Calculated properties

Cr on Ga's site in zinc-blende GaP (space group F-43m) (charge 0, spin 3/2, about C3v symmetry, nucleus: P with 4 Ga at 2.35 to 2.36 Å, 5.9 Å from the atom with the most spin, mean of 3 alike) was studied in PBEsol on HSE06 geometries (remark: the isotropic part lacks core polarization; in a test radical the isotropic part was over 25% off the all-electron value), where its isotropic ³¹P hyperfine coupling a equals 10.6 MHz and its axial ³¹P hyperfine coupling b (A∥ = a + 2b) equals 0.63 MHz.